DFT results

revPBE predicts that the MoO2-type TcO2 (010) surface (7.1 Å thick layer) has a surface energy of 1.35 J m-2.
PET-OMAD-S (machine-learned potential) predicts that ordered In0.6Ga0.4P (space group I-4m2) has an arithmetic mean of the Voigt and Reuss shear moduli of 34.19 GPa, an aggregate Young's modulus Y (VRH) of 88.13 GPa, a C11 of 123.6 GPa, a C12 of 29.74 GPa, a C13 of 54.18 GPa and a C33 of 102.8 GPa.
GFN1-xTB (tight binding) gives Ga2Al4SbPAs4 (space group C222) a transverse acoustic velocity vT in polycrystalline form of 2.546 km/s and an elastic-constant Debye temperature TD of 299.0 K.
PET-OMat-S (machine-learned potential) gives the (110) surface of rock-salt NaCl (space group Fm-3m) (8.0 Å film) a surface energy of 0.31 J m-2. Measurements on NaCl (Fm-3m) find a surface energy of 0.3 J/m² (single crystal).
DFT (LDA) predicts that neutral F in an interstitial position (F_i) in beta-Ge3N4 (space group P6_3/m) (28-atom cell, N-rich growth conditions) (remark: doubtful: it includes the strain energy of another functional's geometry) has a defect formation enthalpy ΔHf of -1.14 eV.
DFT-PBEsol predicts that chalcopyrite CdGeAs2 (space group I-42d) has a B0 of 61 GPa. In the lab, CdGeAs2 (I-42d) shows a bulk modulus of 69.7 GPa.
DFT-PBEsol gives the ordered Sn0.5Ge0.25Si0.25 (11-20) surface (space group R3m) (H-terminated 8.6 Å slab) a conduction band minimum below the vacuum level of 3.61 eV.
WC predicts that Ti replacing Hf (TiHf) (next to 1 C and 5 N) in Hf2ZrCN2 (space group I4mm) (doped with 25% titanium) has a mean density of states in a window of roughly ±0.4 eV centred on EF of 0.288 states/eV per atom.
DFT-PBE gives the HfWN2 (11-20) surface (space group P-6m2) (5.9 Å thick layer) a mean density of states in a window of roughly ±0.2 eV centred on EF of 0.691 states/eV per atom.
DFT-PBE predicts that N replacing O (NO) (next to 3 In and 1 Zn) in InGaZnO4 (space group R3m) (sublattice concentration 1/16) has a lattice parameter along the a axis of 3.354 Å, a cell parameter along the c axis of 26.25 Å, an average distance from the dopant site to its 4 nearest neighbors of 2.157 Å and a relative change in volume per atom of 0.390 %.
RPBE predicts that the (100) surface of stishovite (SiO2) (space group P42/mnm) (8.4 Å film) has a surface energy of 0.89 J m-2. Measurements on SiO2 (phase not stated) find a mean surface energy of 0.287 J/m².
r²SCAN+D3(BJ) gives a free-standing 2D crystal of ordered In0.5Ga0.5Se (space group P3m1) (3 monolayers) a calculated smallest direct gap of 1.201 eV.
DFT-PBEsol predicts that the ordered MgSn0.5Si0.5N2 (100) surface (space group I-4) (11.8 Å thick layer) has a conduction band minimum below the vacuum level of 5.08 eV.
DFT-PBEsol predicts that AlTaO4 (space group Cmmm) has a lattice parameter along the a axis of 6.390 Å, a lattice constant b of 6.517 Å and a cell parameter along the c axis of 2.983 Å.
DFT-PBEsol gives In replacing Ge (InGe) in ordered Ge1.5Si1.5N4 (space group P-6) (sublattice concentration 1/6) a lattice parameter along the a axis of 7.936 Å, a cell parameter along the c axis of 3.033 Å, an average distance from the dopant site to its 4 nearest neighbors of 2.032 Å and a relative change in volume per atom of 3.172 %.
DFT-PBE predicts that the (100) surface of Ga3PAs2 (space group Imm2) (3.9 Å film) has an ionisation energy of 5.20 eV.